We ran DFT-r2SCAN on Ta4CoNi (I422, no. 97) and found that its resistivity times mean free path along worst axis is 12.3 ×10⁻¹⁶ Ω m².
We ran DFT-r2SCAN on FePt2 (I4/mmm) and found that its resistivity times mean free path along worst axis is 15.4 ×10⁻¹⁶ Ω m² and its spin polarisation of current is 28 %.
When MgNi2IrB (P4/mmm) is calculated with DFT-r2SCAN, the resistivity times mean free path along worst axis is 85.2 ×10⁻¹⁶ Ω m².
When Pd4Cu3Si (I4/mmm, no. 139) is calculated with DFT-r2SCAN, the resistivity times mean free path along worst axis is 16.3 ×10⁻¹⁶ Ω m².
When FeCo4Ir (P4/mmm) is calculated with DFT-r2SCAN, the resistivity times mean free path along worst axis is 12.6 ×10⁻¹⁶ Ω m² and the spin polarisation of current is 46 %.
When LaCo2Ga2 (I4/mmm) is calculated with DFT-r2SCAN, the resistivity times mean free path along worst axis is 25.3 ×10⁻¹⁶ Ω m².
We ran DFT-r2SCAN on Ti2NbC (R-3m) and found that its resistivity times mean free path along worst axis is 10.8 ×10⁻¹⁶ Ω m².
When Y3Pd4Ge6 (P21/m) is calculated with DFT-r2SCAN, the resistivity times mean free path along worst axis is 46.3 ×10⁻¹⁶ Ω m².
We ran DFT-r2SCAN on MgHfZn2 (P4/mmm, no. 123) and found that its resistivity times mean free path along worst axis is 12.6 ×10⁻¹⁶ Ω m².
We ran DFT-r2SCAN on ScMoMn (Imma, no. 74) and found that its resistivity times mean free path along worst axis is 30.2 ×10⁻¹⁶ Ω m².
When V4Cr2Ga (R-3m, no. 166) is calculated with DFT-r2SCAN, the resistivity times mean free path along worst axis is 20.8 ×10⁻¹⁶ Ω m².
When YCo12B6 (R-3m, no. 166) is calculated with DFT-r2SCAN, the resistivity times mean free path along worst axis is 17.4 ×10⁻¹⁶ Ω m² and the spin polarisation of current is 55 %.
We ran DFT-r2SCAN on La3NiZn (C2/m, no. 12) and found that its resistivity times mean free path along worst axis is 34.4 ×10⁻¹⁶ Ω m².
When LaNi2Ga2 (I4/mmm, no. 139) is calculated with DFT-r2SCAN, the resistivity times mean free path along worst axis is 20.0 ×10⁻¹⁶ Ω m².
We ran DFT-r2SCAN on Zr6GaSn2 (P-62m) and found that its resistivity times mean free path along worst axis is 41.0 ×10⁻¹⁶ Ω m².
We ran DFT-r2SCAN on La2SiBC (P21/m) and found that its resistivity times mean free path along worst axis is 43.4 ×10⁻¹⁶ Ω m².
When YSc2Zn6 (P6/mmm) is calculated with DFT-r2SCAN, the resistivity times mean free path along worst axis is 16.0 ×10⁻¹⁶ Ω m².
We ran DFT-r2SCAN on Co3Ni4Pt4 (Immm, no. 71) and found that its resistivity times mean free path along worst axis is 13.0 ×10⁻¹⁶ Ω m² and its spin polarisation of current is 53 %.
We ran DFT-r2SCAN on SrMgAu2 (Pnma, no. 62) and found that its resistivity times mean free path along worst axis is 28.1 ×10⁻¹⁶ Ω m².
We ran DFT-r2SCAN on VRhIr2 (Cmcm, no. 63) and found that its resistivity times mean free path along worst axis is 13.9 ×10⁻¹⁶ Ω m².
When Dy5Au2Sb (I4/mcm) is calculated with DFT-r2SCAN, the resistivity times mean free path along worst axis is 29.6 ×10⁻¹⁶ Ω m².
When Sr2PtZn4Ga3 (P-4m2) is calculated with DFT-r2SCAN, the resistivity times mean free path along worst axis is 33.1 ×10⁻¹⁶ Ω m².
When EuAuAl6 (P4/mmm) is calculated with DFT-r2SCAN, the resistivity times mean free path along worst axis is 24.5 ×10⁻¹⁶ Ω m².
We ran DFT-r2SCAN on AuZn6Ga2 (Immm, no. 71) and found that its resistivity times mean free path along worst axis is 12.5 ×10⁻¹⁶ Ω m².
When Hf3Zr2In2 (C2/m, no. 12) is calculated with DFT-r2SCAN, the resistivity times mean free path along worst axis is 26.0 ×10⁻¹⁶ Ω m².
We ran DFT-r2SCAN on Sr2Au4In2Al (I4/mmm) and found that its resistivity times mean free path along worst axis is 15.1 ×10⁻¹⁶ Ω m².
We ran DFT-r2SCAN on HgNi2S3 (P-3m1, no. 164) and found that its resistivity times mean free path along worst axis is 55.3 ×10⁻¹⁶ Ω m².
We ran DFT-r2SCAN on CrPd5 (P-62m, no. 189) and found that its resistivity times mean free path along worst axis is 14.0 ×10⁻¹⁶ Ω m².
When CaPdGa2 (Cmcm, no. 63) is calculated with DFT-r2SCAN, the resistivity times mean free path along worst axis is 16.4 ×10⁻¹⁶ Ω m².
When SrPd3Al2 (Cmcm) is calculated with DFT-r2SCAN, the resistivity times mean free path along worst axis is 28.7 ×10⁻¹⁶ Ω m².
We ran DFT-r2SCAN on Sc6O5N (C2/m, no. 12) and found that its resistivity times mean free path along worst axis is 13.7 ×10⁻¹⁶ Ω m².
We ran DFT-r2SCAN on Hf3NbAl8 (R3m) and found that its resistivity times mean free path along worst axis is 20.2 ×10⁻¹⁶ Ω m².